Computed values

Formula, Space group, Method, E_f [eV atom⁻¹]
TlIF6, R-3m, PET-MAD-S 1.6 (machine-learned potential), -1.7